DFT results

Formula & Case & Theory & Remark & Projection of the CBM state onto I [%] & CBM spin splitting (minority − majority) [eV] \\
\hline
2H-MoS2 (P63/mmc) with a substitutional I_S density of 7.7×10²⁰ cm⁻³ (2.08% of the S sublattice) & ordered uncharged dopants in a bulk layered crystal, r2SCAN+rVV10-optimized lattice of the undoped material, spin-orbit effects ignored & LAK on r2SCAN+rVV10 geometries & not checked against measurements; its carriers are neither clearly free nor bound & 2.1 & 0.055 \\